At the DFT (r2SCAN) level, ZnZrY2 in P4/mmm shows an electrons per atom (filled shells, Y 4d) of 2.3, a band centre from the Fermi level (filled shells, Y 4d) of -1.37 eV, an electrons per atom (filled shells, Zr 4d) of 3.1, a band centre from the Fermi level (filled shells, Zr 4d) of -0.93 eV, an electrons per atom (filled shells, Zn 3d) of 9.9 and a band centre from the Fermi level (filled shells, Zn 3d) of -7.25 eV.
At the r2SCAN+U+rVV10 shifted to the HSE06 gap level, MnSrCsCl6 in C2 shows a refractive index at long wavelengths of 1.69, an electronic permittivity of 2.85, a refractive index at 589 nm of 1.79, a birefringence at long wavelengths of 0.132, a birefringence at 589 nm of 0.214 and an onset of direct absorption at 1 per μm of 2.09 eV.
According to DFT (r2SCAN), BaSi7P10 in P1 has a mean Bader charge (Ba) of 1.48 e, a mean Bader charge (Si) of 2.06 e and a mean Bader charge (P) of -1.59 e.
At the r2SCAN+rVV10 level, Sr2In3Bi3 in Pmmm shows a band centre from the Fermi level (filled shells, Bi 6p) of -2.39 eV.
According to DFT (r2SCAN), BaAu2Zn2 in I4/mmm has a permittivity at 633 nm (ε1) of -11 and a permittivity at 633 nm (ε2) of 22.
At the DFT (r2SCAN) level, NiFe3Y2 in R-3m shows a formation energy of -0.06 eV/atom.
At the r2SCAN + SOC level, CuNiMn2Sb2 in R3m shows an orbital moments (spins along c, Ni) of 0.019 μB, an orbital moments (spins along c, Cu) of 0.007 μB, an orbital moments (spins along a, Ni) of 0.020 μB and an orbital moments (spins along a, Cu) of 0.006 μB.
According to DFT (r2SCAN), Zn3PdMg2 in R-3m has a field gradient Vzz (Mg) of 0.38 ×10²¹ V/m², a field gradient's asymmetry (Mg) of 0.00, a quadrupole coupling size (Mg) of 1.81 MHz, a highest NQR line (Mg) of 0.543 MHz, a field gradient Vzz (Pd) of -3.95 ×10²¹ V/m² and a field gradient's asymmetry (Pd) of 0.00.
According to DFT (r2SCAN), Pt9FeV2 in P4/mmm has a calculated band gap of 0.00 eV.
At the r2SCAN+rVV10 level, LaTlCs2O4 in I-4 shows an electrons per atom (filled shells, La 5d) of 1.4, a band centre from the valence band top (filled shells, La 5d) of -1.63 eV, an electrons per atom (filled shells, La 4f) of 0.2, a band centre from the valence band top (filled shells, La 4f) of -1.08 eV, an electrons per atom (filled shells, O 2p) of 4.9 and a band centre from the valence band top (filled shells, O 2p) of -1.10 eV.
According to DFT (r2SCAN), Al2Nb5Sb in I4/mcm has a field gradient Vzz (Al) of 0.91 ×10²¹ V/m², a field gradient's asymmetry (Al) of 0.52, a quadrupole coupling size (Al) of 3.22 MHz, a highest NQR line (Al) of 0.923 MHz, a field gradient Vzz (Sb) of 7.57 ×10²¹ V/m² and a field gradient's asymmetry (Sb) of 0.00.
According to r2SCAN+rVV10, AgTbBaTe3 in Cmcm has a hole mass (along a) of 0.27 m_e, a hole mass (along c) of 0.60 m_e and a hole mass (along b) of 0.74 m_e.
According to DFT (r2SCAN), Ir3Co in Pmm2 has an absorption of a small sphere in water (400 to 700 nm) of 8.0 μm²/μm³ and an absorption of a small sphere in water (700 to 1350 nm) of 2.8 μm²/μm³.
According to DFT (r2SCAN), ordered MoAs0.5P0.5 in Imm2 has a volume of 15.3 Å³/atom.
At the DFT (r2SCAN) level, ordered SrIn0.5Ga1.5 in Cm shows a reflectance (450 nm) of 62 %, a reflectance (550 nm) of 61 %, a reflectance (633 nm) of 55 % and a reflectance (650 nm) of 55 %.
At the hybrid DFT (HSE06) level, Ca3Fe2Re2O12 in P1 shows a calculated least direct gap of 1.05 eV and a calculated band gap with spin-orbit coupling of 0.85 eV.